First-principles data

An O atom (bonded to 2 Si at 1.59 to 1.65 Å with an angle of 163°; 1.6 Å from the defect's centre; 0.4 Å into the amorphous SiO2 from the interface) at a Si dangling bond (backed by one Ge, one O and one Si) (charge +1; 1.0 Å into the Si0.5Ge0.5 from the interface) in a stack of SiO2 on Si0.5Ge0.5(001) strained to Si was studied in HSE06 ΔSCF (remark: atoms' shifts narrowly missed their lab check; one small model of the interface; the alloy is an ordered stand-in), where its O 1s BE shift (reference: mean peak position inside the amorphous SiO2, defect absent) equals -0.19 eV.
An oxygen–tin defect pair (O_N–Sn_Ga) in GaN (charge 0, atom: Sn with 3 N at 2.14 Å and 1 O at 2.70 Å, part of the defect) was studied in HSE06 ΔSCF on r²SCAN geometries (remark: such values missed their lab check, which had only other elements), where its Sn 3d core-level shift with respect to Sn_Ga in the +1 charge state equals -1.74 eV.
A single Cu self-diffusion hop by the vacancy mechanism in monoclinic CuAl (C2/m) (2.62 Å jump with fractional vector 0.13, -0.5, -0.01, from the 4i Cu site whose nearest neighbor is Al at 2.38 Å to the 4i Cu site whose nearest neighbor is Al at 2.49 Å, cell with β = 125°) was studied in RPBE + a wind-force scattering model (remark: the same calculation in r2SCAN missed its lab check), where its electron-wind coefficient K = Z*_wind ρ for current along the jump (negative for a push along the electron flow) equals -78 micro-ohm cm.
Within rev-vdW-DF2//r²SCAN+rVV10, the reaction Al* + F* + SiH4(g) → AlH* + SiH3F(g) at a top Al atom (originally bonded to 5 F) on amorphous AlF3 (1.39 nm² cell) (remark: not checked against measurements; one site of one small amorphous model) is found to have a ΔE_rxn for the ligand-uptake step of 0.56 eV.
the reaction CN* → C* + N* on Si-terminated ZrSi2(021) (axes c < a < b) was studied in r²SCAN+rVV10//rev-vdW-DF2 (remark: the same calculation in rev-vdW-DF2 missed its lab check), where its E_TS − E_IS, with the adsorbed reactant as initial state equals 1.75 eV.
Within rev-vdW-DF2//r²SCAN+rVV10, HBr adsorbed on a β-Si3N4(0001) surface terminated with 6.0 OH nm⁻² and 6.0 NH nm⁻² (coverage 0.67 per nm², intact) (remark: not checked against measurements; the surface is metastable, as it has a lower form) is found to have an adsorbate binding energy E_b (more negative = stronger binding) of -0.29 eV.
Within binary-encounter-Bethe (BEB) theory on Hartree-Fock orbitals with an ωB97M-V threshold, gaseous InF3 (name: indium trifluoride) (remark: not checked against measurements) is found to have an electron-impact TICS at 200 eV of 6.06 Å², an electron-impact TICS at 500 eV of 4.16 Å² and an electron-impact TICS at 1000 eV of 2.70 Å².
gaseous Al(CH3CH2CH2CH2)(CH3)2 was studied in PBE0-D3(BJ), where its μ equals 0.90 D, its HOMO energy (E_HOMO) equals -6.97 eV, its calculated ΔE_HOMO-LUMO equals 6.67 eV, its zero-point vibration energy equals 505.6 kJ/mol and its S° at 298 K equals 436 J/(mol K).
An O atom (bonded to 1 In, 1 Ga and 2 Zn; 3.03 Å from the defect) at an O vacancy (charge 0; the missing O was bonded to 1 In, 1 Ga and 2 Zn; nearest metals Ga at 1.5 Å, In at 1.9 Å, Zn at 2.4 Å, Zn at 2.5 Å and Zn at 3.6 Å) in low-density non-crystalline InGaZnO4 (mass density 5.24 g/cm³) was studied in LAK on r²SCAN geometries (remark: such values missed their lab check; a learned potential made the glass), where its C_Q (e²qQ/h) of ¹⁷O equals 3.84 MHz.
Within HSE06 hybrid DFT, interstitial H near the interface of Hf0.5Zr0.5O2/SiO2 on Si(001) (2.8 Å into the amorphous SiO2 from interface 3, the second interface of SiO2 with Hf0.5Zr0.5O2, bonded to 1 O at charge +1, bonded to 1 Hf at charge -1) (remark: one site in one model; this method missed its lab check; includes rebonding) is found to have a ΔQ between the relaxed geometries of charge states +1 and -1 of 8.2 amu^½ Å.
InP:Se (F-43m, N_Se = 6.1×10²⁰ cm⁻³, 3.12% of P sites) (periodic array of neutral dopants, at the undoped r2SCAN+rVV10 lattice, no spin-orbit coupling) was studied in HSE06 on r²SCAN geometries (remark: this method missed its lab check; the sampled k-points may miss some valleys), where its Fermi energy referenced to the VBM equals 2.358 eV, its blue shift of the absorption edge equals 1.070 eV, its optical (conductivity) effective mass of electrons equals 0.270 m_0 and its unscreened plasma frequency equals 1.77 eV.
Within r²SCAN+rVV10, the reaction HfCl4 → HfCl3* + Cl* (opening one of the surface's Si-O bonds) on a-SiO2 (F coverage: 4.1 nm⁻²) (1.45 nm² cell) (remark: one patch of a glass that a learned potential made; the slab has a lower form) is found to have a Hf–O bond length of the newly formed bond in the product of 1.92 angstrom and a Cl–Si bond length of the newly formed bond in the product of 2.02 angstrom.
the reaction Ru(CH3C(CH)C(CH2)CH3)(CO)3* → Ru(CO)3* + CH3C(CH)C(CH2)CH3* on Ru(10-11) was studied in harmonic transition-state theory on RPBE//rev-vdW-DF2 (remark: a ligand is bound by another atom than usual), where its log10 of the backward rate constant in site⁻¹ s⁻¹ at 300 °C and unit coverages equals 8.6.
Within PBEsol on r²SCAN+rVV10 geometries, an isolated slab with 8 metal-atom layers built from bulk P42/nmc Hf0.5Zr0.5O2 in the (112) orientation (indexed on a 3.6 × 3.6 × 5.2 Å cell, Hf and Zr in alternate planes, with 3 HF taken up on each face per 37 Å² cell) (remark: not checked against measurements; it may have no barrier to the lower form; rough, as the bare film leaves this phase; only metastable) is found to have an E_ads per HF on the clean slab (negative if exothermic) of -1.791 eV.
the reaction of H2O with SiH(OH)2(NHSiH3) in water to give SiH3(NH2) and SiH(OH)3 (undissociated molecules at 1 mol/L in pure water, no explicit solvent) was studied in LC-ωPBE-D3(BJ)/SMD//B3LYP-D4 (remark: checked against only a few measurements), where its free energy of reaction ΔG_r (T = 25 °C) equals -34.2 kJ/mol.
AlMe2Cl adsorbed on fluorinated bixbyite In2O3(111), with 3.4 bridging F per nm² (coverage 0.56 per nm², intact) was studied in ωB97M-V//r²SCAN+rVV10 (remark: not checked against measurements; counts from the monomer, though the vapour can be largely dimers; at best metastable, as a reacted form is lower in r2SCAN+rVV10), where its adsorbate binding energy E_b (more negative = stronger binding) equals -2.45 eV.
amorphous BN (sp²-bonded) containing one interstitial Ru atom (charge +1, mean over cells) was studied in HSE06 on r²SCAN geometries (remark: not checked against measurements; the glass is a bond-switching model; an electronic state is unsure; a saddle is unconfirmed), where its activation barrier for moving 10 Å from the ground-state site equals 2.07 eV.
Within r²SCAN+rVV10, polar orthorhombic (Pca21) Hf0.5Zr0.5O2 with Ce on 25% of the cation sites (stress-free, one quasi-random Hf12Zr12Ce8O64 cell) is found to have a unit-cell edge length a of 5.317 angstrom, a lattice parameter b of 5.156 angstrom and a c-axis length of 5.178 angstrom.
Within DFT (PBEsol), an individual Mo atom on an uncovered MgO(100) substrate (unreacted with the surface) (remark: the same calculation in r2SCAN+rVV10 missed its lab check) is found to have an adsorption energy relative to the isolated gas-phase atom (positive = exothermic) of 0.59 eV.
the gas-phase reaction TiCl3(SH) → TiCl3 + SH was studied in a collision-limit estimate on PBE0-D3(BJ) (remark: not checked against measurements), where its log10 of the upper limit to the high-pressure-limit rate constant (s⁻¹) at 200 °C equals -12.1, its log10 of the upper limit to the high-pressure-limit rate constant (s⁻¹) at 300 °C equals -7.0 and its log10 of the upper limit to the high-pressure-limit rate constant (s⁻¹) at 400 °C equals -3.5.
the splitting of surface-bound OH into adsorbed hydrogen and oxygen atoms on Al-terminated Al3Ta(110) was studied in RPBE//rev-vdW-DF2 (remark: not checked against measurements), where its reaction energy E_rxn, non-interacting separate adsorbates equals 0.16 eV.
Within r2SCAN meta-GGA, substitutional cobalt on the aluminum site in monoclinic ordered Sc0.125Al0.875N (Cm) (an ordered alloy, on the 2a site with 4 N neighbours at a mean 1.91 Å) is found to have a local magnetic moment on the Co atom in charge state -1, within its PAW sphere of 2.48 μ_B and a local magnetic moment on the Co atom in charge state -2, within its PAW sphere of 1.92 μ_B.
Within r2SCAN meta-GGA, 4H-SiC:As (P63mc, [As] = 1.3×10²¹ cm⁻³, 2.78% of C sites) (periodic array of neutral dopants, site beside 4 Si (hexagonal), at the undoped r2SCAN lattice, site symmetry 3m, no spin-orbit coupling) (remark: not checked against measurements) is found to have a calculated undoped host band gap of 2.605 eV.
an isolated pair of neutral Ir and Pt atoms (lowest electronic state found, spin-unrestricted) was studied in scalar-relativistic LDA (remark: unlike r2SCAN's), where its number of excess majority-spin electrons at a distance of 1.6 Å equals 1.